DFT results

Ag2I5In [C2, monoclinic] / r²SCAN / theoretical density 4.95 g/cc / energy relative to competing phases 34 meV atom⁻¹ / cohesive energy E_c 2.26 eV atom⁻¹